Calculated properties

HSE06 on r2SCAN geometries run on a-InGaZnO (In:Ga:Zn = 4:1:1), O atom (bonded to 2 In and 1 Ga; 3.15 Å from the defect) at an O vacancy holding one H (charge +1; as H on metal; the missing O was bonded to 4 In; nearest metals In at 2.1 Å, In at 2.3 Å, In at 2.5 Å, In at 2.6 Å and Ga at 3.3 Å) (remark: such values missed their lab check; a learned potential made the glass) finished: ¹⁷O quadrupole coupling constant (C_Q) = 5.41 MHz
LAK on r2SCAN geometries run on a-InGaZnO (In:Ga:Zn = 2:3:1), O atom (bonded to 2 In and 2 Ga; 3.65 Å from the defect) at an O vacancy holding two H (charge +2; as one H on metal and a hydroxyl; the missing O was bonded to 1 In and 2 Ga; nearest metals Ga at 1.8 Å, In at 2.2 Å, Ga at 2.5 Å, Ga at 3.4 Å and Ga at 3.8 Å) (remark: such values missed their lab check; a learned potential made the glass; the sign means little, as η is near 1) finished: ¹⁷O quadrupole coupling constant (C_Q) = 2.40 MHz
DFT (r2SCAN) run on amorphous In-Ga-Zn oxide (In:Ga:Zn = 2:1:2), O atom (bonded to 3 In and 1 Zn at 1.94 to 2.28 Å), defect-free, quenched sample 6 (remark: such values missed their lab check; a learned potential made the glass) finished: ¹⁷O quadrupole coupling constant (C_Q) = -2.26 MHz, quadrupolar asymmetry parameter ηQ = 0.66
HSE06 on r2SCAN geometries run on amorphous Ga2O3, O atom (bonded to 3 Ga at 1.84 to 1.94 Å), sample 8, generated by quenching, no defect introduced (remark: such values missed their lab check; a learned potential made the glass) finished: ¹⁷O quadrupole coupling constant (C_Q) = 6.42 MHz
HSE06 on r2SCAN geometries run on amorphous In-Zn oxide (In:Zn = 1:5), O atom (neighbours Zn at 1.89 Å (which has 4 O), Zn at 1.95 Å (4 O), Zn at 1.98 Å (4 O), Zn at 2.05 Å (4 O); 3.9 Å from the defect) at an O vacancy (charge +2; the missing O was bonded to 2 In and 2 Zn; nearest metals In at 2.2 Å, Zn at 2.2 Å, In at 2.4 Å, Zn at 2.5 Å and Zn at 3.2 Å) (remark: such values missed their lab check; a learned potential made the glass; the structure isn't a minimum in HSE06) finished: ¹⁷O quadrupole coupling constant (C_Q) = -1.75 MHz, quadrupolar asymmetry parameter ηQ = 0.80
DFT (r2SCAN) run on amorphous In2O3, O atom (bonded to 4 In; 3.36 Å from the defect) at interstitial H (charge -1; as H on metal; nearest metals In at 2.0 Å, In at 2.1 Å, In at 2.4 Å, In at 2.8 Å and In at 3.3 Å) (remark: such values missed their lab check; a learned potential made the glass; usually not the lowest form at this charge; the sign means little, as η is near 1) finished: ¹⁷O quadrupole coupling constant (C_Q) = 1.31 MHz, quadrupolar asymmetry parameter ηQ = 0.95
HSE06 on r2SCAN geometries run on amorphous In-Ga-Zn oxide (In:Ga:Zn = 3:2:1), O atom (bonded to 2 In and 2 Ga; 2.87 Å from the defect) at an O vacancy holding one H (charge -1; as H on metal; the missing O was bonded to 1 In, 1 Ga and 2 Zn; nearest metals Ga at 1.8 Å, Zn at 1.8 Å, In at 2.4 Å, Zn at 2.4 Å and Ga at 2.6 Å) (remark: such values missed their lab check; a learned potential made the glass; it may ionize in a larger cell; metals trap two of the electrons, and in HSE06 such forms are almost never as stable as charge +1) finished: ¹⁷O quadrupole coupling constant (C_Q) = -4.03 MHz
LAK on r2SCAN geometries run on amorphous indium-zinc oxide (5:1 In:Zn), O atom (bonded to 3 In; 3.16 Å from the defect) at an O vacancy (charge +2; the missing O was bonded to 3 In; nearest metals In at 2.3 Å, In at 2.5 Å, In at 3.0 Å, In at 3.6 Å and In at 3.7 Å) (remark: such values missed their lab check; a learned potential made the glass; includes a lasting rearrangement of the glass) finished: ¹⁷O quadrupole coupling constant (C_Q) = 4.82 MHz
LAK on r2SCAN geometries run on a-InGaZnO (In:Ga:Zn = 3:1:1), O atom (bonded to 2 In and 2 Ga; to 1 In and 3 Ga without the defect; 2.64 Å from the defect) at an O vacancy holding two H (charge 0; as two H on metals; the missing O was bonded to 1 In and 2 Ga; nearest metals Ga at 2.0 Å, Ga at 2.2 Å, In at 2.7 Å, In at 3.4 Å and In at 3.6 Å) (remark: such values missed their lab check; a learned potential made the glass) finished: ¹⁷O quadrupole coupling constant (C_Q) = 2.59 MHz
DFT (r2SCAN) run on a-InGaZnO (In:Ga:Zn = 5:1:3), O atom (bonded to 1 In, 1 Ga and 2 Zn; 2.78 Å from the defect) at an O vacancy holding two H (charge +2; as one H on metal and a hydroxyl; the missing O was bonded to 2 In, 1 Ga and 1 Zn; nearest metals In at 2.2 Å, Zn at 2.2 Å, In at 2.3 Å, Ga at 2.3 Å and In at 3.4 Å) (remark: such values missed their lab check; a learned potential made the glass) finished: ¹⁷O quadrupole coupling constant (C_Q) = -2.13 MHz, quadrupolar asymmetry parameter ηQ = 0.59
DFT (r2SCAN) run on amorphous indium-zinc oxide (2:1 In:Zn), O atom (bonded to 3 In; 2.58 Å from the defect) at interstitial H (charge -1; as H on metal; nearest metals Zn at 1.6 Å, Zn at 1.8 Å, Zn at 2.9 Å, In at 2.9 Å and In at 3.1 Å) (remark: such values missed their lab check; a learned potential made the glass; usually not the lowest form at this charge) finished: ¹⁷O quadrupole coupling constant (C_Q) = 6.33 MHz, quadrupolar asymmetry parameter ηQ = 0.35
LAK on r2SCAN geometries run on amorphous indium-gallium oxide (1:2 In:Ga), O atom (bonded to 1 In and 2 Ga; 3.85 Å from the defect) at an O vacancy (charge +2; the missing O was bonded to 1 In and 2 Ga; nearest metals Ga at 2.1 Å, Ga at 2.2 Å, In at 2.9 Å, In at 3.3 Å and Ga at 3.4 Å) (remark: such values missed their lab check; a learned potential made the glass) finished: ¹⁷O quadrupole coupling constant (C_Q) = 5.15 MHz
LAK on r2SCAN geometries run on amorphous In-Ga-Zn oxide (In:Ga:Zn = 2:1:3), O atom (bonded to 1 In and 4 Zn; 2.81 Å from the defect) at interstitial H (charge -1; as a hydroxyl; nearest metals Zn at 2.3 Å, Zn at 2.4 Å, Zn at 2.5 Å, Zn at 2.6 Å and In at 2.8 Å) (remark: such values missed their lab check; a learned potential made the glass; metals trap two of the electrons, and in HSE06 such forms are almost never as stable as charge +1; includes a lasting rearrangement of the glass) finished: ¹⁷O quadrupole coupling constant (C_Q) = 3.00 MHz
DFT (r2SCAN) run on amorphous In-Ga-Zn oxide (In:Ga:Zn = 3:1:2), O atom (bonded to 1 In and 3 Zn; to 1 In and 4 Zn without the defect; 2.74 Å from the defect) at an O vacancy with one H 2.8 Å away (charge -1; as H on metal; the missing O was bonded to 2 In, 1 Ga and 1 Zn; the metals nearest to the vacant site are In at 1.5 Å, In at 2.1 Å, Zn at 2.2 Å, Ga at 2.2 Å and Ga at 3.4 Å) (remark: such values missed their lab check; a learned potential made the glass; metals trap two of the electrons, and in HSE06 such forms are almost never as stable as charge +1) finished: ¹⁷O quadrupole coupling constant (C_Q) = -2.03 MHz, quadrupolar asymmetry parameter ηQ = 0.77
HSE06 on r2SCAN geometries run on a-InGaZnO (In:Ga:Zn = 1:1:2), O atom (bonded to 1 In, 1 Ga and 1 Zn; 2.96 Å from the defect) at an O vacancy (charge +2; the missing O was bonded to 1 Ga and 2 Zn; nearest metals Zn at 2.4 Å, Zn at 2.5 Å, Ga at 3.0 Å, Zn at 3.1 Å and Ga at 3.3 Å) (remark: such values missed their lab check; a learned potential made the glass) finished: ¹⁷O quadrupole coupling constant (C_Q) = -4.06 MHz
HSE06 on r2SCAN geometries run on amorphous indium-gallium oxide (1:5 In:Ga), O atom (bonded to 1 In and 2 Ga; 2.91 Å from the defect) at an O vacancy (charge +2; the missing O was bonded to 1 In and 2 Ga; nearest metals Ga at 2.1 Å, Ga at 2.4 Å, In at 2.5 Å, Ga at 3.6 Å and Ga at 3.6 Å) (remark: such values missed their lab check; a learned potential made the glass; includes a lasting rearrangement of the glass) finished: ¹⁷O quadrupole coupling constant (C_Q) = 4.45 MHz